{"formula": "RbK3Li12Si4O16", "sg": "I4/m", "xc": "PBEsol", "computed electronic band gap [eV]": 4.92}
{"formula": "Pt5Be3", "sg": "P4/mmm", "xc": "r2SCAN", "computed electronic band gap [eV]": 0.00}
{"formula": "orthorhombic Dy1 Rh1 Si1", "sg": "Pnma", "xc": "r2SCAN", "remark": "4f levels left out", "computed electronic band gap [eV]": 0.00}
{"formula": "rhombohedral Cu4 Hf1 Te4", "sg": "R3m", "xc": "r2SCAN+rVV10", "computed electronic band gap [eV]": 0.00}